First-principles data

We ran r²SCAN+U on Mg2Ni3O8 [R-3m] (no spin) and found that its enthalpy of formation is -1.49 eV atom⁻¹. When Yb3As2 [R-3, no. 148] is calculated with DFT-PBE, the enthalpy of formation is -1.11 eV atom⁻¹. We ran r²SCAN+rVV10 on CsRhO2 [C2/m] and found that its enthalpy of formation is -1.13 eV atom⁻¹. We ran vdW-DF-cx on MgCl2 [Pbcn] and found that its enthalpy of formation is -2.02 eV atom⁻¹. Experiment gives MgCl2 (R-3m) a formation enthalpy of -644 kJ/mol, or -2.22 eV/atom (298 K). We ran r²SCAN+rVV10 on LiAg3O2 [Ibam] and found that its enthalpy of formation is -0.67 eV atom⁻¹. We ran r²SCAN+rVV10 on Cr2RbCsCl6 [Cc, no. 9] and found that its enthalpy of formation is -1.86 eV atom⁻¹. When Hg4CsBrCl4 [C2/m, no. 12] is calculated with r²SCAN+rVV10, the enthalpy of formation is -0.99 eV atom⁻¹. We ran r²SCAN+rVV10 on TiCs2S3 [Cmcm, no. 63] and found that its enthalpy of formation is -1.66 eV atom⁻¹. When HgCsOF [C2/m, no. 12] is calculated with hybrid DFT (HSE06), the enthalpy of formation is -1.45 eV atom⁻¹. When rhombohedral SbI3 [R-3] is calculated with rev-vdW-DF2, the enthalpy of formation is -0.33 eV atom⁻¹. Measurements on it find a formation enthalpy of -100.42 kJ/mol (298 K). We ran DFT (r2SCAN) on AlCo3Y2 [P4332, no. 212] and found that its enthalpy of formation is -0.20 eV atom⁻¹. When PaAs [Fm-3m, no. 225] is calculated with DFT (r2SCAN), the enthalpy of formation is -1.21 eV atom⁻¹. When AgCuMnO4 [P2/m] is calculated with r²SCAN+U, the enthalpy of formation is -1.10 eV atom⁻¹. We ran r²SCAN+U+rVV10 on V3O5F [Pmn21, no. 31] and found that its enthalpy of formation is -2.62 eV atom⁻¹. When Tc3N2 [R-3m, no. 166] is calculated with DFT (r2SCAN), the enthalpy of formation is -0.13 eV atom⁻¹. When Ga2Mn [I4/mmm, no. 139] is calculated with r²SCAN+rVV10, the enthalpy of formation is -0.15 eV atom⁻¹. When lead metastannate [P6322, no. 182] is calculated with DFT (r2SCAN), the enthalpy of formation is -1.62 eV atom⁻¹. We ran DFT (r2SCAN) on Fe3Nb4 [P6/mmm, no. 191] and found that its enthalpy of formation is -0.01 eV atom⁻¹. We ran r²SCAN+U on Na2NiMn4Cl13 [P-1] and found that its enthalpy of formation is -1.54 eV atom⁻¹. When PtNiLu2 [Amm2, no. 38] is calculated with DFT (r2SCAN), the enthalpy of formation is -0.91 eV atom⁻¹. We ran DFT-PBE on La2GeI2 [P-3m1, no. 164] and found that its enthalpy of formation is -1.30 eV atom⁻¹. When V3Co3O8 [R-3m, no. 166] is calculated with DFT (r2SCAN), the enthalpy of formation is -2.04 eV atom⁻¹. We ran DFT-PBE on uranium diarsenide [Fm-3m, no. 225] and found that its enthalpy of formation is -0.35 eV atom⁻¹. In experiments on UAs2 (P4/nmm), the formation enthalpy is -251 kJ/mol, or -0.8671 eV/atom (298 K). When MgBeF4 [I-4] is calculated with hybrid DFT (HSE06), the enthalpy of formation is -3.49 eV atom⁻¹. We ran hybrid DFT (HSE06) on bismuth copper oxyselenide [P4/nmm, no. 129] and found that its enthalpy of formation is -0.69 eV atom⁻¹. When BaHgGe [P63/mmc] is calculated with DFT (r2SCAN), the enthalpy of formation is -0.62 eV atom⁻¹. We ran r²SCAN+rVV10 on TcV2O6Cl2 [P-3m1, no. 164] and found that its enthalpy of formation is -2.06 eV atom⁻¹. We ran DFT (r2SCAN) on Mn3W2B5 [Amm2, no. 38] and found that its enthalpy of formation is -0.43 eV atom⁻¹. We ran DFT (r2SCAN) on iron mononitride [P42/mmc, no. 131] and found that its enthalpy of formation is 0.11 eV atom⁻¹. We ran r²SCAN+rVV10 on Sr2Bi2O2Se3 [C2/m] and found that its enthalpy of formation is -1.72 eV atom⁻¹. When Na5Cr2Nb3O10 [R3m] is calculated with DFT (r2SCAN), the enthalpy of formation is -2.38 eV atom⁻¹. When thallium vanadium sulfide [I-43m, no. 217] is calculated with r²SCAN+rVV10, the enthalpy of formation is -0.72 eV atom⁻¹.